Computed values

DFT-PBEsol predicts that Mg6PdCd2 (P-62m) has an electrical resistivity due to phonon scattering at 300 K along the least resistive direction of 7.43 micro-ohm cm, a ratio of the largest to the smallest principal resistivity of 1.36, an electron-phonon resistivity at 77 K in the Ziman approximation of 1.44 micro-ohm cm, a temperature coefficient of the phonon-limited resistivity at 300 K of 0.36 % per K, a Drude scattering time τ at 300 K of 16.4 fs and a PBEsol plasma energy of 6.05 eV.
DFT-PBEsol predicts that Al2OsTc (P4/nmm, tetragonal) has an electrical resistivity due to phonon scattering at 300 K along the least resistive direction of 19.89 micro-ohm cm, a ratio of the largest to the smallest principal resistivity of 6.32, an electron-phonon resistivity at 77 K in the Ziman approximation of 3.90 micro-ohm cm, a temperature coefficient of the phonon-limited resistivity at 300 K of 0.374 % per K, a Drude scattering time τ at 300 K of 13.8 fs and a PBEsol plasma energy of 3.59 eV.
DFT-PBEsol gives Mg2Rh (I4/mmm, tetragonal) an electrical resistivity due to phonon scattering at 300 K along the least resistive direction of 5.33 micro-ohm cm, a ratio of the largest to the smallest principal resistivity of 1.34, an electron-phonon resistivity at 77 K in the Ziman approximation of 1.01 micro-ohm cm, a temperature coefficient of the phonon-limited resistivity at 300 K of 0.37 % per K, a Drude scattering time τ at 300 K of 25.9 fs and a PBEsol plasma energy of 5.43 eV.
DFT-r2SCAN predicts that Si4Th3 (Immm, orthorhombic) has an electrical resistivity due to phonon scattering at 300 K along the least resistive direction of 20.42 micro-ohm cm, a ratio of the largest to the smallest principal resistivity of 2.27, an electrical resistivity due to phonon scattering at 77 K, calculated with Ziman's formula and the r2SCAN functional of 4.21 micro-ohm cm, a phonon-limited temperature coefficient of resistivity α (r2SCAN, 300 K) of 0.377 % per K, a Drude relaxation time at 300 K (r2SCAN) of 10.1 fs and a Drude plasma frequency calculated with r2SCAN of 4.07 eV.
DFT-PBEsol gives Ac3InN (Pm-3m, cubic) an electrical resistivity due to phonon scattering at 300 K along the least resistive direction of 35.37 micro-ohm cm, a ratio of the largest to the smallest principal resistivity of 1.00, an electron-phonon resistivity at 77 K in the Ziman approximation of 6.75 micro-ohm cm, a temperature coefficient of the phonon-limited resistivity at 300 K of 0.36 % per K, a Drude scattering time τ at 300 K of 10.8 fs and a PBEsol plasma energy of 3.59 eV.
DFT-PBEsol gives D03-ordered AlFe3 an electrical resistivity due to phonon scattering at 300 K along the least resistive direction of 15.96 micro-ohm cm, an average transport spin polarization P (phonon scattering only) of 51 %, an absolute value of the average spin polarisation of the phonon-limited current of 51 % and a highest spin polarisation of the phonon-limited conductivity along any direction of 51 %.
DFT-PBEsol predicts that AuIn4LiPt (P4/mmm, tetragonal) has an electrical resistivity due to phonon scattering at 300 K along the least resistive direction of 9.02 micro-ohm cm, a ratio of the largest to the smallest principal resistivity of 1.10, an electron-phonon resistivity at 77 K in the Ziman approximation of 1.93 micro-ohm cm, a temperature coefficient of the phonon-limited resistivity at 300 K of 0.35 % per K, a Drude scattering time τ at 300 K of 11.4 fs and a PBEsol plasma energy of 6.79 eV.
DFT-PBEsol predicts that GaZnZr (Cmmm, orthorhombic) has an electrical resistivity due to phonon scattering at 300 K along the least resistive direction of 16.95 micro-ohm cm, a ratio of the largest to the smallest principal resistivity of 2.32, an electron-phonon resistivity at 77 K in the Ziman approximation of 4.27 micro-ohm cm, a temperature coefficient of the phonon-limited resistivity at 300 K of 0.36 % per K, a Drude scattering time τ at 300 K of 12.9 fs and a PBEsol plasma energy of 3.81 eV.
DFT-PBEsol gives LaMg2 (P63/mmc) an electrical resistivity due to phonon scattering at 300 K along the least resistive direction of 181.79 micro-ohm cm, a ratio of the largest to the smallest principal resistivity of 1.27, an electron-phonon resistivity at 77 K in the Ziman approximation of 43.61 micro-ohm cm, a temperature coefficient of the phonon-limited resistivity at 300 K of 0.34 % per K, a Drude scattering time τ at 300 K of 4.2 fs and a PBEsol plasma energy of 2.44 eV.
DFT-PBEsol gives PbTeTh (I4/mmm, tetragonal) an electrical resistivity due to phonon scattering at 300 K along the least resistive direction of 9.14 micro-ohm cm, a ratio of the largest to the smallest principal resistivity of 8.32, an electron-phonon resistivity at 77 K in the Ziman approximation of 2.79 micro-ohm cm, a temperature coefficient of the phonon-limited resistivity at 300 K of 0.342 % per K, a Drude scattering time τ at 300 K of 20.3 fs and a PBEsol plasma energy of 4.32 eV.
DFT-PBEsol predicts that Mo3Ti (Fm-3m, cubic) has an electrical resistivity due to phonon scattering at 300 K along the least resistive direction of 7.17 micro-ohm cm, a ratio of the largest to the smallest principal resistivity of 1.00, an electron-phonon resistivity at 77 K in the Ziman approximation of 0.76 micro-ohm cm, a temperature coefficient of the phonon-limited resistivity at 300 K of 0.39 % per K, a Drude scattering time τ at 300 K of 12.0 fs and a PBEsol plasma energy of 7.53 eV.
DFT-r2SCAN gives Sn4As3 (R-3m) an electrical resistivity due to phonon scattering at 300 K along the least resistive direction of 18.31 micro-ohm cm.
DFT-PBEsol predicts that Ag4Mg (I4/m, tetragonal) has an electrical resistivity due to phonon scattering at 300 K along the least resistive direction of 2.75 micro-ohm cm, a ratio of the largest to the smallest principal resistivity of 1.04 and a ρ(300 K) for 8 nm × 8 nm wire of 12.9 micro-ohm cm.
DFT-PBEsol gives CuPt (P-6m2, hexagonal) an electrical resistivity due to phonon scattering at 300 K along the least resistive direction of 3.59 micro-ohm cm, a ratio of the largest to the smallest principal resistivity of 1.93, an electron-phonon resistivity at 77 K in the Ziman approximation of 0.72 micro-ohm cm, a temperature coefficient of the phonon-limited resistivity at 300 K of 0.36 % per K, a Drude scattering time τ at 300 K of 23.5 fs and a PBEsol plasma energy of 6.98 eV.
DFT-PBEsol predicts that AlMgRh2 (P4/mmm, tetragonal) has an electrical resistivity due to phonon scattering at 300 K along the least resistive direction of 2.97 micro-ohm cm, a ratio of the largest to the smallest principal resistivity of 1.11 and a ρ(300 K) for 8 nm × 8 nm wire of 15.1 micro-ohm cm.
DFT-r2SCAN gives GeLiNi4Sn4 (P3m1, trigonal) an electrical resistivity due to phonon scattering at 300 K along the least resistive direction of 8.21 micro-ohm cm, a ratio of the largest to the smallest principal resistivity of 15.50, an electrical resistivity due to phonon scattering at 77 K, calculated with Ziman's formula and the r2SCAN functional of 2.15 micro-ohm cm, a phonon-limited temperature coefficient of resistivity α (r2SCAN, 300 K) of 0.355 % per K, a Drude relaxation time at 300 K (r2SCAN) of 13.6 fs and a Drude plasma frequency calculated with r2SCAN of 5.50 eV.
DFT-PBEsol gives AlOs2Ti (Fm-3m, cubic) an electrical resistivity due to phonon scattering at 300 K along the least resistive direction of 16.11 micro-ohm cm, a ratio of the largest to the smallest principal resistivity of 1.00, an electron-phonon resistivity at 77 K in the Ziman approximation of 2.32 micro-ohm cm, a temperature coefficient of the phonon-limited resistivity at 300 K of 0.37 % per K, a Drude scattering time τ at 300 K of 12.9 fs and a PBEsol plasma energy of 4.85 eV.
DFT-PBEsol predicts that NbH (Cccm) has an electrical resistivity due to phonon scattering at 300 K along the least resistive direction of 8.43 micro-ohm cm, a ratio of the largest to the smallest principal resistivity of 1.14 and a ρ(300 K) for 8 nm × 8 nm wire of 19.9 micro-ohm cm.
DFT-PBEsol predicts that CuNiSn2 (P63/mmc, hexagonal) has an electrical resistivity due to phonon scattering at 300 K along the least resistive direction of 6.83 micro-ohm cm, a ratio of the largest to the smallest principal resistivity of 2.01, an electron-phonon resistivity at 77 K in the Ziman approximation of 1.39 micro-ohm cm, a temperature coefficient of the phonon-limited resistivity at 300 K of 0.36 % per K, a Drude scattering time τ at 300 K of 19.1 fs and a PBEsol plasma energy of 5.59 eV.
DFT-PBEsol predicts that W2Ir3Zn (P-6m2) has an electrical resistivity due to phonon scattering at 300 K along the least resistive direction of 7.92 micro-ohm cm, a ratio of the largest to the smallest principal resistivity of 2.03, an electron-phonon resistivity at 77 K in the Ziman approximation of 1.39 micro-ohm cm, a temperature coefficient of the phonon-limited resistivity at 300 K of 0.36 % per K, a Drude scattering time τ at 300 K of 14.1 fs and a PBEsol plasma energy of 6.04 eV.
DFT-PBEsol predicts that Ca2MgAl3 (R-3m) has an electrical resistivity due to phonon scattering at 300 K along the least resistive direction of 11.17 micro-ohm cm, a ratio of the largest to the smallest principal resistivity of 1.55, an electron-phonon resistivity at 77 K in the Ziman approximation of 1.51 micro-ohm cm, a temperature coefficient of the phonon-limited resistivity at 300 K of 0.377 % per K, a Drude scattering time τ at 300 K of 11.8 fs and a PBEsol plasma energy of 5.73 eV.
DFT-PBEsol gives CaCu5-type Pt5Sr an electrical resistivity due to phonon scattering at 300 K along the least resistive direction of 11.81 micro-ohm cm, a ratio of the largest to the smallest principal resistivity of 1.62, an electron-phonon resistivity at 77 K in the Ziman approximation of 3.22 micro-ohm cm, a temperature coefficient of the phonon-limited resistivity at 300 K of 0.35 % per K, a Drude scattering time τ at 300 K of 13.3 fs and a PBEsol plasma energy of 4.82 eV.
DFT-r2SCAN predicts that H3RhSc (Cmcm, orthorhombic) has an electrical resistivity due to phonon scattering at 300 K along the least resistive direction of 2.87 micro-ohm cm, a ratio of the largest to the smallest principal resistivity of 79.10, an electrical resistivity due to phonon scattering at 77 K, calculated with Ziman's formula and the r2SCAN functional of 0.92 micro-ohm cm, a phonon-limited temperature coefficient of resistivity α (r2SCAN, 300 K) of 0.491 % per K, a Drude relaxation time at 300 K (r2SCAN) of 39.5 fs and a Drude plasma frequency calculated with r2SCAN of 3.84 eV.
DFT-PBEsol predicts that YAg2 (I4/mmm) has an electrical resistivity due to phonon scattering at 300 K along the least resistive direction of 10.17 micro-ohm cm, a ratio of the largest to the smallest principal resistivity of 1.14, an electron-phonon resistivity at 77 K in the Ziman approximation of 2.03 micro-ohm cm, a temperature coefficient of the phonon-limited resistivity at 300 K of 0.35 % per K, a Drude scattering time τ at 300 K of 22.1 fs and a PBEsol plasma energy of 4.56 eV.
DFT-PBEsol predicts that B2 TeTh has an electrical resistivity due to phonon scattering at 300 K along the least resistive direction of 6.70 micro-ohm cm, a ratio of the largest to the smallest principal resistivity of 1.00, an electron-phonon resistivity at 77 K in the Ziman approximation of 1.28 micro-ohm cm, a temperature coefficient of the phonon-limited resistivity at 300 K of 0.35 % per K, a Drude scattering time τ at 300 K of 39.0 fs and a PBEsol plasma energy of 4.32 eV.
DFT-PBEsol predicts that AgMg (I41/amd, tetragonal) has an electrical resistivity due to phonon scattering at 300 K along the least resistive direction of 3.80 micro-ohm cm, a ratio of the largest to the smallest principal resistivity of 1.90 and a ρ(300 K) for 8 nm × 8 nm wire of 16.3 micro-ohm cm.
DFT-r2SCAN gives Ni3Zn5 (Cmmm, orthorhombic) an electrical resistivity due to phonon scattering at 300 K along the least resistive direction of 7.01 micro-ohm cm, a ratio of the largest to the smallest principal resistivity of 1.76, an electrical resistivity due to phonon scattering at 77 K, calculated with Ziman's formula and the r2SCAN functional of 1.53 micro-ohm cm, a phonon-limited temperature coefficient of resistivity α (r2SCAN, 300 K) of 0.36 % per K, a Drude relaxation time at 300 K (r2SCAN) of 16.7 fs and a Drude plasma frequency calculated with r2SCAN of 5.54 eV.
DFT-r2SCAN predicts that CuHf2Sb3 (P-4m2, tetragonal) has an electrical resistivity due to phonon scattering at 300 K along the least resistive direction of 33.07 micro-ohm cm.
DFT-PBEsol gives BiTeTh (P4/nmm, tetragonal) an electrical resistivity due to phonon scattering at 300 K along the least resistive direction of 11.14 micro-ohm cm, a ratio of the largest to the smallest principal resistivity of 14.26, an electron-phonon resistivity at 77 K in the Ziman approximation of 3.46 micro-ohm cm, a temperature coefficient of the phonon-limited resistivity at 300 K of 0.34 % per K, a Drude scattering time τ at 300 K of 15.6 fs and a PBEsol plasma energy of 4.41 eV.
DFT-PBEsol predicts that MoNNb (P4/nmm, tetragonal) has an electrical resistivity due to phonon scattering at 300 K along the least resistive direction of 9.25 micro-ohm cm, a ratio of the largest to the smallest principal resistivity of 4.53, an electron-phonon resistivity at 77 K in the Ziman approximation of 1.39 micro-ohm cm, a temperature coefficient of the phonon-limited resistivity at 300 K of 0.40 % per K, a Drude scattering time τ at 300 K of 12.2 fs and a PBEsol plasma energy of 5.65 eV.
DFT-PBEsol predicts that LiCaAuSn (F-43m) has an electrical resistivity due to phonon scattering at 300 K along the least resistive direction of 48.65 micro-ohm cm, a ratio of the largest to the smallest principal resistivity of 1.00, an electron-phonon resistivity at 77 K in the Ziman approximation of 9.96 micro-ohm cm, a temperature coefficient of the phonon-limited resistivity at 300 K of 0.35 % per K, a Drude scattering time τ at 300 K of 31.4 fs and a PBEsol plasma energy of 1.79 eV.
DFT-r2SCAN predicts that O3Re (P6322, hexagonal) has an electrical resistivity due to phonon scattering at 300 K along the least resistive direction of 15.15 micro-ohm cm.